DFT results

Calculations on one CO molecule in amorphous SiO2 of low density (at one cell's bottleneck, in a ring of 9 Si and 9 O atoms, centred 2.88 Å from the nearest atom of the undisturbed glass, closest contact C to O 2.85 Å, at the transition state) with r2SCAN+rVV10 (remark: the glass is a bond-switching model) yield a harmonic vibrational frequency of the guest's highest mode with the glass atoms frozen of 2160 cm-1, an ω_harm of the guest (2nd highest mode, fixed host) of 190 cm-1, a 3rd highest harmonic frequency of the guest (host atoms fixed) of 120 cm-1, a 4th highest harmonic eigenfrequency of the guest with the glass immobilised of 110 cm-1 and a 5th highest harmonic eigenfrequency of the guest with the glass immobilised of 100 cm-1.